formula & case & functional & remark & result \\
\hline
reaction Ru(CH2CHCHCH2)(PhEt)* → Ru(cyclo[C(CHCH3)CHCHCHCHCH])(CH2CHCHCH2)* + H* on Ru(0001) precovered with 0.6 PhEt per nm² & 1.59 nm² cell, PhEt: ethylbenzene & optB88-vdW//rev-vdW-DF2 & the same calculation in rev-vdW-DF2 missed its lab check on clean surfaces' barriers; a bond is so stretched that an adsorbate may be little more than its pieces; the barrier may be far too high, as the path may not begin at the reactant's lowest pose & activation energy from the adsorbed reactant 0.72 eV \\
the reaction HfH(NH2)* → Hf(NH2)* + H* on Hf/N-terminated HfN(100) & - & optB88-vdW//rev-vdW-DF2 & the same calculation in rev-vdW-DF2 missed its lab check & activation energy from the adsorbed reactant 1.27 eV \\
reaction IrCp(CO)2* → IrCp(CO)* + CO* on Ir(111) precovered with 1.2 (Cp) per nm² & slab cell with a surface area of 1.61 nm² & RPBE//rev-vdW-DF2 & an adsorbate's ring lies on the surface, and has nearly left its metal & activation energy from the adsorbed reactant 0.44 eV \\
reaction Rh(EtCp)(chd)* → Rh(cyclo[C(CHCH3)CHCHCHCH])(chd)* + H* on Rh(211) precovered with 11.2 H per nm² & 1.78 nm² cell, chd: 1,3-cyclohexadiene & optB88-vdW//rev-vdW-DF2 & the same calculation in rev-vdW-DF2 missed its lab check on clean surfaces' barriers & activation energy from the adsorbed reactant 0.64 eV; TS energy vs. gas-phase reactant -2.06 eV \\
HCHO* → CH$_2$* + O* on Mo(110) precovered with 2.9 (CH$_3$)$_3$CN/nm² & slab cell with a surface area of 1.75 nm² & RPBE//rev-vdW-DF2 & - & activation energy from the adsorbed reactant 0.49 eV; reverse reaction barrier with respect to separately adsorbed products 2.12 eV \\
the reaction CHCHCHCHCCHCH* → CHCHCHCHC* + C2H2* on Al/Cu-terminated η2-CuAl(001) (axes b < c < a) & - & r²SCAN+rVV10//rev-vdW-DF2 & the same calculation in rev-vdW-DF2 missed its lab check; the surface itself rearranges; only an estimate, as no saddle converged & activation energy from the adsorbed reactant 1.77 eV \\
the reaction AlCpCl* → Al(Cp)* + Cl* on Al-terminated NiAl(100) & - & RPBE//rev-vdW-DF2 & an adsorbate's ring lies on the surface, and has nearly left its metal & activation energy from the adsorbed reactant 0.41 eV \\
chlorine loss from adsorbed SiClI$_2$ (SiClI$_2$* → SiI$_2$* + Cl*) on the Ni/Si-terminated NiSi(010) slab with bulk axes b < a < c & - & optB88-vdW//rev-vdW-DF2 & the same calculation in rev-vdW-DF2 missed its lab check & activation energy from the adsorbed reactant 0.39 eV \\
the reaction CH2CCH2* → CH2CCH* + H* on Pt(111) & - & optB88-vdW//rev-vdW-DF2 & the same calculation in rev-vdW-DF2 missed its lab check & activation energy from the adsorbed reactant 0.87 eV; TS energy vs. gas-phase reactant -1.41 eV \\